Computed values

CoNi2Si6 (Immm), -0.5% biaxial strain in the (001) plane | MACE-MPA-0 (machine-learned potential) | volume: 13.2 Å³/atom